First-principles data

inverse spinel Mg₂SnO₄ (Imma, #74) by r2SCAN => density ρ 4.76 g/cm^3, energy relative to competing phases 10 meV atom⁻¹, cohesive energy Ec 5.08 eV per atom [measured: Mg2SnO4 (Fd-3m): density = 4.74 g/cm³]
tetragonal LaMgPdSi₂ (P4/nmm, #129) by r2SCAN => density ρ 5.39 g/cm^3, energy relative to competing phases 42 meV atom⁻¹, cohesive energy Ec 4.57 eV per atom, electronic density of states at the Fermi level N(EF) 0.28 per eV per atom
orthorhombic PtAl₁₆Ti₇O₄₀ (Fmm2, #42) by r2SCAN => density ρ 4.07 g/cm^3, energy relative to competing phases 43 meV atom⁻¹, cohesive energy Ec 6.42 eV per atom
orthorhombic KTeF₅ (Pbcm, #57) by r2SCAN => density ρ 3.58 g/cm^3, energy relative to competing phases -42 meV atom⁻¹, cohesive energy Ec 3.64 eV per atom [measured: density = 3.54 g/cm³ (single crystal, X-ray density, single-crystal X-ray diffraction)]
monoclinic WAl₃₁Bi₁₆P₁₆ (C2, #5) by r²SCANh => density ρ 4.96 g/cm^3, energy relative to competing phases 134 meV atom⁻¹
orthorhombic Sr₃Pt₂Zn₃ (Cmcm, #63) by r2SCAN => density ρ 7.17 g/cm^3, energy relative to competing phases 0 meV atom⁻¹, cohesive energy Ec 3.29 eV per atom, electronic density of states at the Fermi level N(EF) 0.51 per eV per atom
orthorhombic BaY₂NiO₅ (Immm, #71) by r2SCAN => density ρ 6.14 g/cm^3, energy relative to competing phases 11 meV atom⁻¹, cohesive energy Ec 6.28 eV per atom
Cu8ScIn7Se8S8 (C2) by r²SCANh => density ρ 5.12 g/cm^3, energy relative to competing phases 33 meV atom⁻¹
tetragonal Ba₄Hf₃O₁₀ (I4/mmm, #139) by r2SCAN => density ρ 7.86 g/cm^3, energy relative to competing phases 0 meV atom⁻¹, cohesive energy Ec 6.83 eV per atom
fluorite-type CoSi2 (Fm-3m), no spin by r2SCAN => density ρ 5.09 g/cm^3, cohesive energy Ec 5.09 eV per atom, electronic density of states at the Fermi level N(EF) 0.318 per eV per atom [measured: CoSi2 (Fm-3m): cohesive energy = 341.1 kcal/mol (latent heat of sublimation); CoSi2 (cubic, Fm-3m): density = 5 g/cm³]
black ZnP₂ by r²SCAN+rVV10 => density ρ 3.63 g/cm^3, energy relative to competing phases -108 meV atom⁻¹, cohesive energy Ec 3.24 eV per atom [measured: density = 3.55 g/cm³ (β, monoclinic)]
monoclinic K₁₆ZrSi₇Se₈S₁₆ (Cm, #8) by r²SCAN+rVV10 => density ρ 2.51 g/cm^3, energy relative to competing phases 19 meV atom⁻¹, cohesive energy Ec 3.89 eV per atom
CdO (Fm-3m) by r2SCAN => density ρ 8.18 g/cm^3, cohesive energy Ec 3.21 eV per atom [measured: density = 8.2 g/cm³ (rock-salt), cohesive energy = 147.5 kcal/mol (atomization energy per formula unit)]
rhombohedral ordered ZnTe₀.₂₅Se₀.₇₅ (R3m, #160) by r²SCAN+rVV10 => density ρ 5.45 g/cm^3, energy relative to competing phases 23 meV atom⁻¹, cohesive energy Ec 2.88 eV per atom
orthorhombic CuHg₂InSe₄ (Pmn2₁, #31) by r2SCAN => density ρ 6.90 g/cm^3, energy relative to competing phases 6 meV atom⁻¹, cohesive energy Ec 2.57 eV per atom
orthorhombic Rb₂TiO₃ (Cmcm, #63) by r²SCAN+rVV10 => density ρ 4.31 g/cm^3, energy relative to competing phases -52 meV atom⁻¹, cohesive energy Ec 5.20 eV per atom